DFT results

amorphous Al75Si16Y9 oxynitride with 39% N / r2SCAN+rVV10 (remark: a learned potential made the glass) / harmonic heat capacity (100 K) 0.203 J/(g K) / harmonic heat capacity (150 K) 0.356 J/(g K) / harmonic heat capacity (200 K) 0.493 J/(g K) / harmonic heat capacity (250 K) 0.607 J/(g K) / harmonic heat capacity (300 K) 0.698 J/(g K) / harmonic heat capacity (400 K) 0.826 J/(g K)
copper-zirconium-aluminum-cobalt-hafnium glass (44 at.% Cu, 44 at.% Zr, 8 at.% Al, 2 at.% Co and 2 at.% Hf) / r²SCAN (remark: a learned potential made the glass) / harmonic heat capacity (100 K) 0.222 J/(g K) / harmonic heat capacity (150 K) 0.273 J/(g K) / harmonic heat capacity (200 K) 0.296 J/(g K) / harmonic heat capacity (250 K) 0.308 J/(g K) / harmonic heat capacity (300 K) 0.315 J/(g K) / harmonic heat capacity (400 K) 0.323 J/(g K)
Ti28.5Al5.8O65.7 glass / r2SCAN+rVV10 (remark: a learned potential made the glass) / harmonic heat capacity (500 K) 0.844 J/(g K) / harmonic heat capacity (600 K) 0.878 J/(g K)
Hf20.8Al5.6Zr5.6La2.8O65.3 glass / r2SCAN+rVV10 (remark: a learned potential made the glass) / harmonic heat capacity (500 K) 0.382 J/(g K) / harmonic heat capacity (600 K) 0.395 J/(g K)